Simulation summary

Crystal & Symmetry & Case & Theory & Remark & Result \\
\hline
2H-AgAlO$_{2}$ & - & shear strain of +1.12% between the [11$\bar{2}$0] and [0001] directions & WC & - & calculated smallest direct gap 2.477 eV \\
WMoPt4 & P4/mmm & +2.4% uniaxial strain along [001] & DFT (r2SCAN) & without LO-TO splitting & highest zone-center phonon 225 cm⁻¹ \\